DFT results

Ba₂Cd₂AsSbF₂ (space group P4mm) / HSE06 hybrid DFT / computed smallest valence-to-conduction band gap at the same k-point: 1.248 eV
C₇H₉NO₂S (space group P1), 2 GPa / DD-r2SCANH / computed smallest valence-to-conduction band gap at the same k-point: 6.531 eV
P3Cl14Br (space group I4/m), -1% uniaxial strain along [110] / HSE06 hybrid DFT / computed smallest valence-to-conduction band gap at the same k-point: 2.897 eV
CaB₂O₄ (space group Cccm) / HSE06 hybrid DFT / computed smallest valence-to-conduction band gap at the same k-point: 7.451 eV / hole eff. mass (directional harmonic avg.): 1.315 m₀
Hf₃PtS₂Se₆ (space group P2/m) / r2SCANh / computed smallest valence-to-conduction band gap at the same k-point: 1.080 eV
Ga₅Al₃Te₃Se₅ (space group P3m1) / evGW0@r2SCAN / computed smallest valence-to-conduction band gap at the same k-point: 1.750 eV
21R-SiC, 2 GPa / revTPSS / computed smallest valence-to-conduction band gap at the same k-point: 2.790 eV [experiment: SiC (3C, F-43m) at ambient pressure: smallest direct gap 6.0 eV (298 K)]
KScS2 (space group C2), on the lattice of KAlS2 / r2SCAN meta-GGA / computed smallest valence-to-conduction band gap at the same k-point: 2.451 eV
In2Al3AsSb4 (space group R3m) / revTPSS (remark: doubtful: the gap is so narrow that the bands may be crossed or inverted) / computed smallest valence-to-conduction band gap at the same k-point: 0.059 eV
In3Ga2AlP6 (space group Pm) / HSE06@PBE / computed smallest valence-to-conduction band gap at the same k-point: 1.897 eV
elpasolite Cs₂KGaF₆ / r2SCAN meta-GGA / computed smallest valence-to-conduction band gap at the same k-point: 7.309 eV
CsRbH₂Cl₄ (space group I422), 0.5 GPa / DD-PBE0 / computed smallest valence-to-conduction band gap at the same k-point: 8.603 eV
NaCaLuH₆ (space group P6̄) / r2SCAN+rVV10 / computed smallest valence-to-conduction band gap at the same k-point: 4.082 eV
InAl₃N₄ (space group Pm), +2% (001) biaxial strain / r2SCAN meta-GGA / computed smallest valence-to-conduction band gap at the same k-point: 2.534 eV
C₁₄H₁₀As₄ (space group P1̄) / TASK / computed smallest valence-to-conduction band gap at the same k-point: 1.248 eV
MgZn₅S₆ (space group C222), -3% [001] uniaxial strain / WC / computed smallest valence-to-conduction band gap at the same k-point: 2.089 eV